Simulation summary

At the r2SCAN meta-GGA level, ordered Sr₀.₅Ca₀.₅Cl (R-3m, rhombohedral) shows a formation energy of -1.9 eV/atom.

According to GGA-PBEsol, Y₅Sc₃O₄ (C2, monoclinic) has a formation energy of -2.0 eV/atom.

At the MACE-MPA-0 (machine-learned potential) level, Y₃PdLiAg (I4/mmm, tetragonal) shows a formation energy of -0.4 eV/atom.

According to HSE06 hybrid DFT, Sc₂FeRuIn₂ (Amm2, orthorhombic) has a formation energy of -0.2 eV/atom.

According to PET-MAD-S 1.6+D3(BJ) (machine-learned potential), ordered In₀.₂₅Al₀.₇₅Te (P6₃mc, hexagonal) has a formation energy of -0.4 eV/atom.

According to DFT-LDA, SrSnF6 (R-3m) has a formation energy of -3.3 eV/atom.

At the HSE06 hybrid DFT level, Al₃Sc₂Au₂Zn (P-4m2, tetragonal) shows a formation energy of -0.5 eV/atom.

At the GGA-PBEsol level, pyrite-type Ir₃Te₈ (R-3, rhombohedral) (remark: doubtful: two programs disagree under PBEsol) shows a formation energy of -0.3 eV/atom.

According to GGA-PBEsol, Al₅N₂AsSb₂ (R3m, rhombohedral) has a formation energy of -0.2 eV/atom.

At the GGA-PBEsol level, Ge₄S₇O (P1, triclinic) shows a formation energy of -0.4 eV/atom.

At the MACE-MPA-0 (machine-learned potential) level, BaMg₂P₂O₈ (P-3, trigonal) shows a formation energy of -2.9 eV/atom.

At the HSE06 hybrid DFT level, VPtGa (P-62m, hexagonal) shows a formation energy of -0.7 eV/atom.

According to AM05, Au₅InP (P4/mmm, tetragonal) has a formation energy of 0.0 eV/atom.

According to HSE06 hybrid DFT, MoCu₃ (P6₃/mmc, hexagonal) has a formation energy of 0.5 eV/atom.

According to r²SCAN+rVV10, PbHg₂SeTe₂ (P3m1, trigonal) has a formation energy of -0.2 eV/atom.

At the PET-OMAD-S (machine-learned potential) level, Hf₂PdTe₆ (R-3, rhombohedral) shows a formation energy of -0.6 eV/atom.

At the r²SCAN+D3(BJ) level, AsSeI (P3m1, trigonal) shows a formation energy of -0.3 eV/atom.

Experiment gives BiF3 (phase not stated) a formation enthalpy of -910.8 kJ/mol (298 K). According to GGA-PBEsol, BiF3 (Cmcm) has a formation energy of -2.4 eV/atom.

At the r²SCAN+D3(BJ)-ATM level, Ba₄P₂O (Cmce, orthorhombic) shows a formation energy of -1.7 eV/atom.

According to HSE06 hybrid DFT, Sc₂HfNbO (P4/mmm, tetragonal) (remark: doubtful: it includes the strain energy of another functional's geometry) has a formation energy of -1.1 eV/atom.

At the r2SCAN meta-GGA level, V₃Te₂ (I4/mmm, tetragonal) (remark: doubtful: it includes the strain energy of another functional's geometry) shows a formation energy of -0.2 eV/atom.

According to GGA-PBEsol, K₂H₂I₃Br (P3m1, trigonal) has a formation energy of -0.9 eV/atom.

According to WC, Bi3SbSe2Te4 (R3m) (remark: doubtful: it includes the strain energy of another functional's geometry) has a formation energy of -0.2 eV/atom.

According to r²SCAN+SOC, Al₂PBi (Pmc2₁, orthorhombic) (remark: doubtful: it includes the strain energy of another functional's geometry) has a formation energy of -0.3 eV/atom.

According to HSE06 hybrid DFT, ZnZr₃ (P-6m2, hexagonal) has a formation energy of 0.0 eV/atom.

According to PET-OMat-S+D3(BJ) (machine-learned potential), K₃RbAg₂Bi₂ (Pm, monoclinic) has a formation energy of -0.3 eV/atom.

At the GGA-PBEsol level, SrMg₂PtPb (I4mm, tetragonal) shows a formation energy of -0.5 eV/atom.

At the GGA-PBEsol level, TiPd (P4/nmm) shows a formation energy of -0.5 eV/atom.

According to DFT-LDA, Ag₂AlBSe₄ (I-4, tetragonal) (remark: doubtful: it includes the strain energy of another functional's geometry) has a formation energy of -0.3 eV/atom.

At the HSE06 hybrid DFT level, V₃Mo₅ (P4/mmm, tetragonal) shows a formation energy of -0.2 eV/atom.

According to DFT-LDA, LaY₃In₄O₁₂ (Pm, monoclinic) (remark: doubtful: it includes the strain energy of another functional's geometry) has a formation energy of -2.8 eV/atom.

At the r²SCAN+D3(BJ)-ATM level, KTlAgTaSe₄ (I222, orthorhombic) shows a formation energy of -0.8 eV/atom.